Computed values

| compound | symmetry | system | functional | remark | result |
|---|---|---|---|---|---|
| wurtzite aluminum nitride | - | under 3 GPa pressure | PBEsol | - | directional harmonic mean hole mass ⟨1/mh*⟩⁻¹ 0.653 m0 |
| SrCaTi₂O₆ | I4̄2m, #121 | - | optB88-vdW | doubtful | directional harmonic mean hole mass ⟨1/mh*⟩⁻¹ 1.891 m0 |
| silver aluminium sulfide (AgAlS₂) | P3m1, #156 | - | PBEsol | - | directional harmonic mean hole mass ⟨1/mh*⟩⁻¹ 0.751 m0 |
| TaNbV₂O₁₀ | Pm, #6 | - | revPBE | - | directional harmonic mean hole mass ⟨1/mh*⟩⁻¹ 3.924 m0 |
| silica (SiO₂) | P6₂22, #180 | (112̄0) biaxial strain, ε∥ = +2%, ε⊥ = 0 | r2SCAN+D4 | doubtful | directional harmonic mean hole mass ⟨1/mh*⟩⁻¹ 2.779 m0 |
| Ga4SeS3 | P3m1 | +1% biaxial strain in the (0001) plane | r2SCAN+D3(BJ) | - | directional harmonic mean hole mass ⟨1/mh*⟩⁻¹ 0.419 m0; E_strain 1.722 meV atom⁻¹; mean biaxial stress (tension positive) 1.377 GPa |
| cadmium metastannate (CdSnO₃) | C2/m, #12 | - | LDA | doubtful | directional harmonic mean hole mass ⟨1/mh*⟩⁻¹ 3.625 m0 |
| H₂ZrMoO₆ | R3̄, #148 | - | PBE | - | directional harmonic mean hole mass ⟨1/mh*⟩⁻¹ 0.710 m0 |
| Sr₃SnSe | P3m1, #156 | - | PBE | doubtful | directional harmonic mean hole mass ⟨1/mh*⟩⁻¹ 0.529 m0 |
| SnPbSi₂O₈ | Pm, #6 | - | vdW-DF-cx | - | directional harmonic mean hole mass ⟨1/mh*⟩⁻¹ 3.357 m0 |
| BiSbTe₃ | - | 2D sheet, both in-plane lattice constants changed by +0.75% | PBEsol | - | directional harmonic mean hole mass ⟨1/mh*⟩⁻¹ 0.539 m0 |
| BeMg₃Hg₃Se₇ | R3m, #160 | - | PBEsol+D3(BJ) | doubtful: the gap is so narrow that the bands may be inverted | directional harmonic mean hole mass ⟨1/mh*⟩⁻¹ 0.156 m0 |
| LiZnPSe4 | I-4 | on the lattice of LiZnPS4 | PBEsol | - | directional harmonic mean hole mass ⟨1/mh*⟩⁻¹ 0.510 m0 |
| Cd₃ZnS₄ | P3m1, #156 | - | PBE | - | directional harmonic mean hole mass ⟨1/mh*⟩⁻¹ 0.351 m0 |
| ZnGeO2 | P4mm | at 1 GPa | r2SCAN+rVV10 | - | directional harmonic mean hole mass ⟨1/mh*⟩⁻¹ 0.866 m0 |
| In₂PI | R3m, #160 | under 1 GPa pressure | PBE+D3(BJ) | - | directional harmonic mean hole mass ⟨1/mh*⟩⁻¹ 0.408 m0 |
| BaSrZr₂O₆ | Fm3̄m, #225 | - | TPSS | doubtful | directional harmonic mean hole mass ⟨1/mh*⟩⁻¹ 1.246 m0 |
| ZrSiC₂ | P6₃mc, #186 | (0001)-plane biaxial strain: -3% | PBEsol | - | directional harmonic mean hole mass ⟨1/mh*⟩⁻¹ 0.571 m0; E_strain 26.50 meV atom⁻¹; mean biaxial stress (tension positive) -11.25 GPa |
| Ga₃B₃N₅As | Cm, #8 | uniaxial strain ε = +2.4% along [100] | PBE | doubtful: the gap is so narrow that the bands may be inverted | directional harmonic mean hole mass ⟨1/mh*⟩⁻¹ 0.385 m0 |
| Ba2LaNbO6 | C2/m | -2.4% biaxial strain in the (001) plane | PBE | - | directional harmonic mean hole mass ⟨1/mh*⟩⁻¹ 2.622 m0; E_strain 10.15 meV atom⁻¹; mean biaxial stress (tension positive) -4.169 GPa |
| MgGeSn₂O₆ | R3, #146 | - | LDA+U | - | directional harmonic mean hole mass ⟨1/mh*⟩⁻¹ 1.897 m0 |
| lanthanum niobate (LaNbO₄) | P4̄m2, #115 | - | PBEsol | - | directional harmonic mean hole mass ⟨1/mh*⟩⁻¹ 6.147 m0 |
| Sc₂GaAl₃N₆ | Cm, #8 | - | PBEsol | - | directional harmonic mean hole mass ⟨1/mh*⟩⁻¹ 0.887 m0 |
| Ga2AlP2Sb | Imm2 | -2.25% biaxial strain in the (001) plane | revPBE | doubtful | directional harmonic mean hole mass ⟨1/mh*⟩⁻¹ 0.206 m0 |
| ScCu₂InO₄ | P3̄m1, #164 | - | PBE | doubtful | directional harmonic mean hole mass ⟨1/mh*⟩⁻¹ 2.874 m0 |
| BiSbSeTe₂ | - | 2D sheet, both in-plane lattice constants changed by +2% | rSCAN | - | directional harmonic mean hole mass ⟨1/mh*⟩⁻¹ 0.595 m0 |
| CoGa2O4 | Fd-3m | on the lattice of MnGa2O4 | vdW-DF-cx | - | directional harmonic mean hole mass ⟨1/mh*⟩⁻¹ 3.285 m0; largest local magnetic moment (spin contribution) 2.574 Bohr magnetons |
| Ge2Sn3O10 | Cmmm | - | AM05 | - | directional harmonic mean hole mass ⟨1/mh*⟩⁻¹ 1.474 m0 |
| rosiaite-type lead metaantimonate | - | - | r²SCAN | - | directional harmonic mean hole mass ⟨1/mh*⟩⁻¹ 0.682 m0 |
| barium manganate(V) (Ba₃Mn₂O₈) | R3̄m, #166 | - | WC | doubtful | directional harmonic mean hole mass ⟨1/mh*⟩⁻¹ 2.379 m0 |
| aluminum monoselenide (AlSe) | - | 2D sheet, uniaxial ε = +1.5% along the shortest lattice translation | GLLB-SC | - | directional harmonic mean hole mass ⟨1/mh*⟩⁻¹ 0.790 m0 |
| Ca₃HfTi₂O₉ | P3̄m1, #164 | fixed Sr₃HfTi₂O₉ cell | mBJ | - | directional harmonic mean hole mass ⟨1/mh*⟩⁻¹ 1.540 m0 |